Computed values

Crystal	Space group	System	Theory	Remark	Result
Sr3Al2Si2	Immm	-	r2SCAN+D3(BJ)	-	density of states within about 0.4 eV of the Fermi level 0.286 states/eV per atom
RhTa	Pmma, No. 51	zirconium incorporated on the tantalum sublattice (site 1 of 2), 1 of 12 replaced	r²SCAN	-	density of states within about 0.4 eV of the Fermi level 0.805 states/eV per atom
FeGe₂Hf₆	P31m, No. 157	neutral vacancy on the hafnium sublattice (14-fold site), 27-atom host supercell, chemical potentials taken from the elemental phases	HSE	doubtful: it includes the strain energy of another functional's geometry	formation energy 2.4 eV
HgMgSe₂	Cm, No. 8	(010) slab, 4.3 Å slab	HSE03	-	ionization energy 6.3 eV
Ag₃Pt	Pm3̄m, No. 221	-	DFT-LDA	-	density of states within about 0.4 eV of the Fermi level 0.366 states/eV per atom
BiInS	-	iodine incorporated on the sulfur sublattice in a sheet, 1 of 12 replaced	r²SCAN	doubtful: a missing or small moment may come from starting with too little spin, or none	calculated widest gap near the Fermi level 1.357 eV; calculated gap between filled and empty levels 0.000 eV
SrCrNiP2	I-4m2	(100) surface, 15.2 Å film	GGA-PBEsol	doubtful	mean distance to the nearest neighbour 2.393 Å; distance between the film's outermost nuclei 13.49 Å; shortest distance between two atoms 2.133 Å
F₆NbZn	P312, No. 149	neutral interstitial hydrogen atom, 24-atom host supercell	HSE	doubtful: the run may have ended in a false, metastable or unconverged electronic or spin state	density of states within about 0.4 eV of the Fermi level 0.348 states/eV per atom